{"compound": "In₂GaAl₃N₆", "space_group": "Cm", "system": "-1.2% biaxial strain in the (001) plane", "method": "PBE+D4", "average electron effective mass [m₀]": 0.20}